Calculated properties

Within HSE06 on r²SCAN geometries, an O atom (neighbours Zn at 2.03 Å (which has 5 O), In at 2.04 Å (4 O), In at 2.13 Å (5 O); 2.52 Å from the defect) at an O vacancy (charge +2; the missing O was bonded to 3 In; nearest metals In at 2.2 Å, In at 2.3 Å, In at 2.6 Å, Ga at 3.3 Å and Zn at 3.7 Å) in InGaZnO4 (amorphous, low density, 4.75 g/cm³) (remark: such values missed their lab check; a learned potential made the glass; includes a lasting rearrangement of the glass) is found to have a C_Q (e²qQ/h) of ¹⁷O of 6.82 MHz and an EFG tensor asymmetry of 0.38.